crystal, space group, method, "σa/τ (undoped, 900 K) [×10¹⁸ per Ω m s]", c-axis electrical conductivity per relaxation time σ/τ of the undoped material at 900 K [×10¹⁸ per Ω m s]
Cu2ZnSnS4, P-42c, HSE06+SOC, 0.0023, 0.0022